First-principles data

[r2SCAN+rVV10] MoC(101̄0) on top of Os(101̄0): work of separation = 5.68 J/m², shortest distance across = 1.92 Å, contact potential = 0.390 eV
[r2SCAN+rVV10] PdSi(011) on top of GaP(100) (remark: this method failed a lab check: work of separation): work of separation = 1.75 J/m²
[r2SCAN+rVV10] Al(100) on top of SiC(110) (F4̄3m) (remark: this method failed a lab check: work of separation): work of separation = 2.52 J/m²
[r2SCAN+rVV10] bilayer TaTe4Cl (remark: this method failed a lab check: work of separation): work of separation = 0.317 J/m²
[r2SCAN+rVV10] K(110) on top of K₂Pt(111), fit 2 (remark: this method failed a lab check: work of separation): work of separation = 0.266 J/m²
[r2SCAN+rVV10] BaBiO₃(010) on top of Zn₂SnO₄(100) [spinel (110)]: work of separation = 2.01 J/m², shortest distance across = 2.00 Å, interface dipole = -0.933 eV
[r2SCAN+rVV10] Ta₅Ge₃(110) on top of Ru(0001): work of separation = 5.04 J/m², shortest distance across = 2.41 Å, contact potential = -1.03 eV
[r2SCAN+rVV10] Fe₄N(100) on top of Hf₂Te(001): work of separation = 2.32 J/m², shortest distance across = 2.50 Å, contact potential = 0.865 eV
[r2SCAN+rVV10] Cd(0001) on top of Bi₂Te₃(0001) (remark: this method failed a lab check: work of separation): work of separation = 0.458 J/m²
[r2SCAN+rVV10] CaO(100) on top of MgSb₂O₆(100): work of separation = 0.549 J/m², shortest distance across = 2.54 Å, interface dipole = -1.59 eV
[r2SCAN+rVV10] Hf₃AlN(021) on top of BaS₃(001) (remark: this method failed a lab check: work of separation): work of separation = 3.73 J/m²
[r2SCAN+rVV10] trigonal La₂O₃(0001) on top of CsICl₂(101̄1): work of separation = 0.540 J/m², shortest distance across = 1.99 Å, interface dipole = -1.53 eV